First-principles data

* ordered In$_{0.875}$Al$_{0.125}$N (Pm), (001) plane strained biaxially by -1%: PET-OMAD-S (machine-learned potential) energy relative to the unstrained structure 2.431 meV per atom, half-trace of the in-plane stress tensor (compression negative) -2.630 GPa
* CaHf$_{2}$O$_{5}$ (Cmcm), (001) plane strained biaxially by +1.5%: MACE-MPA-0 (machine-learned potential) energy relative to the unstrained structure 5.818 meV per atom, half-trace of the in-plane stress tensor (compression negative) 4.184 GPa
* ordered Cd$_{0.25}$Zn$_{0.75}$S$_{0.75}$Se$_{0.25}$ (Pm), (001) plane strained biaxially by +1.5%: GGA-PBEsol energy relative to the unstrained structure 3.129 meV per atom, half-trace of the in-plane stress tensor (compression negative) 1.704 GPa
* Ba$_{2}$O$_{6}$SnTi (Amm2), ε = +1.5% along [001], all other strain components zero: PET-OMAD-S (machine-learned potential) energy relative to the unstrained structure 2.018 meV per atom, uniaxial tensile stress (negative in compression) 3.127 GPa
* GeO$_{6}$Si$_{2}$ (C222), under uniaxial strain of -0.8% in the [001] direction: rigid-ion Morse (force field) energy relative to the unstrained structure 0.259 meV per atom, uniaxial tensile stress (negative in compression) -0.685 GPa
* ordered Ga$_{0.5}$In$_{1.5}$O$_{3}$ (Cm), (001) plane strained biaxially by +0.8%: PET-OMAD-S (machine-learned potential) energy relative to the unstrained structure 0.734 meV per atom, half-trace of the in-plane stress tensor (compression negative) 1.150 GPa
* Li3LaBi2 (P-3m1), -2% biaxial strain in the (0001) plane: PBE+D3(BJ) energy relative to the unstrained structure 5.731 meV per atom, half-trace of the in-plane stress tensor (compression negative) -2.006 GPa
* S$_{2}$Se$_{2}$SnTi (P3m1), (0001) plane strained biaxially by +1%: r2SCAN+rVV10 energy relative to the unstrained structure 2.182 meV per atom, half-trace of the in-plane stress tensor (compression negative) 1.508 GPa
* Mo$_{3}$NbTi$_{2}$ (Cmmm), (001) plane strained biaxially by +1.2%: MACE-MPA-0 (machine-learned potential) energy relative to the unstrained structure 3.767 meV per atom, half-trace of the in-plane stress tensor (compression negative) 3.051 GPa
* Cd$_{3}$SeTe$_{2}$ (P3m1), under uniaxial strain of -0.5% in the [1-100] direction: bond-order (force field) energy relative to the unstrained structure 0.115 meV per atom, uniaxial tensile stress (negative in compression) -0.235 GPa
* Na$_{6}$OS$_{5}$ (P3), under uniaxial strain of -1% in the [1-100] direction: GGA-PBEsol energy relative to the unstrained structure 0.266 meV per atom, uniaxial tensile stress (negative in compression) -0.387 GPa
* Ag$_{2}$Cu$_{3}$NiSn$_{2}$ (Pm), ε = -4.5% along [010], all other strain components zero: PET-OMat-S (machine-learned potential) energy relative to the unstrained structure 17.82 meV per atom, uniaxial tensile stress (negative in compression) -8.573 GPa
* ordered Ba$_{0.5}$Ca$_{0.5}$F$_{2}$ (R-3m), (0001) plane strained biaxially by -1%: PET-MAD-S 1.6 (machine-learned potential) energy relative to the unstrained structure 1.190 meV per atom, half-trace of the in-plane stress tensor (compression negative) -1.147 GPa
* ScInAl2O6 (P-3m1), +1% uniaxial strain along [11-20]: SevenNet-0 (machine-learned potential) energy relative to the unstrained structure 0.623 meV per atom, uniaxial tensile stress (negative in compression) 1.812 GPa
* AuIn$_{4}$ (Ccce), (010) plane strained biaxially by -1%: vdW-DF2 (remark: doubtful) energy relative to the unstrained structure 0.725 meV per atom
* ordered In$_{0.25}$Ga$_{0.625}$Al$_{0.125}$N (Cm), (100) plane strained biaxially by +4.5%: GFN1-xTB (tight binding) energy relative to the unstrained structure 29.55 meV per atom, half-trace of the in-plane stress tensor (compression negative) 7.121 GPa